Formula & Space group & System & Method & Remark & Result \\
\hline
trinickel silicide (Ni$_{3}$Si) & Pm$\bar{3}$m & argon interstitial ($\mathrm{Ar_{i}}$), preferred site: substitutional Ar_Si with a Si_Ni antisite and an off-lattice Ni, nearest neighbours of Ar: 11 Ni, 1 Si & r²SCAN & rough, from a coarse k-mesh & relaxation volume 30.9 Å3 \\
cubic Sc2O3 & Ia-3 & interstitial H, in the lowest form on its migration path & GGA-PBEsol & a rival form or path lies close; not checked against measurements & ΔV$_{rel}$ (q = -1, E$_{F}$ = E$_{V}$) 3.3 Å3; relaxation volume of the defect with charge -1, electron chemical potential at the CBM 2.4 Å3 \\